When FeAu₄ (I4/mmm, tetragonal) is calculated with HISS, the computed VBM–CBM gap is 0.0 eV. We ran HSE06 on the (112̄0) face of TiNbC (R3m, rhombohedral) (7.7 Å thick film) and found that its computed VBM–CBM gap is 0.0 eV. When Mg4Cd5HgTe10 (C222) is calculated with HISS, the computed VBM–CBM gap is 2.2 eV. When the (010) face of GaAl₂As₃ (Cmc2₁, orthorhombic) (10.4 Å thick film) is calculated with HSE06, the computed VBM–CBM gap is 2.0 eV. We ran PBEsol on the (101̄0) face of CsIBr₂ (R3̄m, rhombohedral) (11.1 Å thick film) and found that its computed VBM–CBM gap is 1.8 eV. We ran HISS on the (010) face of TiVO₄ (P2₁/m, monoclinic) (11.0 Å thick film) and found that its computed VBM–CBM gap is 3.0 eV. We ran mBEEF on Cs₂PdH₄ (P4₂/mnm, tetragonal) and found that its computed VBM–CBM gap is 3.2 eV. When the (100) face of Pb₅S₃SeTe (Imm2, orthorhombic) (4.3 Å thick film) is calculated with HSE06, the computed VBM–CBM gap is 1.5 eV. We ran TASK on MnSnPb (Ima2, orthorhombic) and found that its computed VBM–CBM gap is 0.0 eV. When Y₄Co₄InGa (C2, monoclinic) is calculated with PBEsol+DMFT, the computed VBM–CBM gap is 0.0 eV. When the (110) face of TaPt₂ (I4/mmm, tetragonal) (11.9 Å thick film) is calculated with HSE06, the computed VBM–CBM gap is 0.0 eV. When the (100) surface of Cu8In (I4/mmm) (7.8 Å film) is calculated with r2SCAN, the computed VBM–CBM gap is 0.0 eV. We ran HSE12s+SOC on a (101̄0)-oriented film of Ba₂YS₃ (around 14 Å in thickness, indices relative to the ordered structure's axes) and found that its computed VBM–CBM gap is 0.0 eV. When a (101̄0)-oriented film of Mg₃Y₃Ir₂Au (ca. 13 Å thick, in the ordered crystal's own setting, outermost Y sites occupied by Sc) is calculated with BLYP, the computed VBM–CBM gap is 0.0 eV. When Nb₂AgAuIn₂ (Amm2, orthorhombic) is calculated with PBEsol, the computed VBM–CBM gap is 0.0 eV. When a free-standing 2D crystal of NbSe₂I₂ (C2/m, monoclinic) (1L) is calculated with HSE12, the computed VBM–CBM gap is 2.3 eV.